Computed values

non-crystalline HfO2 with 6.7 surface OH groups per square nanometer, reaction C4H7O2* + H2O → nPrCOOH + OH* at a full inhibitor layer of butanoic acid (bound by nPrCOOH + OH* → C4H7O2* + H2O; 5.0 per nm²), A = 1.19 nm² per cell by ωB97M-V//r2SCAN+rVV10 (remark: r2SCAN+rVV10 missed its lab check on layers' densities and losses; one patch of a glass that a learned potential made) -> reaction energy (from the separated reactants to the separated products) 1.32 eV